First-principles data

1. YGaH6 in R-3m, under biaxial strain of +2% in the (0001) plane: HSE06 hybrid DFT (remark: without LO-TO splitting) maximum zone-center phonon frequency (no LO-TO splitting) 1640 1/cm
2. TiTaWGa in F-43m: HSE06 hybrid DFT (remark: without LO-TO splitting) maximum zone-center phonon frequency (no LO-TO splitting) 250 1/cm
3. MgYAu2 in Fm-3m: r2SCAN meta-GGA (remark: without LO-TO splitting) maximum zone-center phonon frequency (no LO-TO splitting) 209 1/cm
4. CrIn2SbO8 in Cmmm, constrained to the MoIn2SbO8 lattice: DFT (PBEsol) (remark: without LO-TO splitting) maximum zone-center phonon frequency (no LO-TO splitting) 697 1/cm